Calculated properties

According to RPA@r²SCAN, cubic ZrRuCoMg (#216) (remark: doubtful: it includes the strain energy of another functional's geometry) has an E_form of -0.19 eV per atom.
According to vdW-DF2, monoclinic ReMo3SSe7 (#6) has an E_form of -0.48 eV per atom.
According to rVV10, monoclinic LuIBr (#11) has an E_form of -1.53 eV per atom.
According to optB88-vdW, orthorhombic Zr3Co2Cu (#65) has an E_form of -0.25 eV per atom.
At the PET-OMat-S (machine-learned potential) level, SrCu2SiS4 (P-421m) shows an E_form of -0.59 eV per atom.
According to r²SCAN, rhombohedral Mg4Ag3Ge (#166) has an E_form of -0.18 eV per atom.
At the rev-vdW-DF2 level, hexagonal BiTeF (#186) shows an E_form of -1.15 eV per atom.
According to GGA-PBEsol, tetragonal SrLaF5 (#123) has an E_form of -4.01 eV per atom.
According to GGA-PBEsol, orthorhombic LaBi2 (#62) has an E_form of -0.77 eV per atom.
According to r²SCAN+rVV10, orthorhombic K2TaNbO6 (#44) (remark: doubtful: it includes the strain energy of another functional's geometry) has an E_form of -2.87 eV per atom.
According to vdW-DF-C09, Pt3TeSSe4 (P3m1) (remark: doubtful: it includes the strain energy of another functional's geometry) has an E_form of -0.29 eV per atom.
According to r²SCAN, cubic DyNi2Pb (#225) has an E_form of -0.15 eV per atom.
At the GGA-PBEsol level, hexagonal PdNiSn (#189) shows an E_form of -0.33 eV per atom.
According to r²SCAN, SrZrP2O8 (P-3m1) has an E_form of -3.10 eV per atom.
According to HSE06, V4Fe2NiPtSn4 (I-4) has an E_form of 0.03 eV per atom.
According to LAK, monoclinic HgZn4S2Te3 (#8) (remark: doubtful: it includes the strain energy of another functional's geometry) has an E_form of -0.60 eV per atom.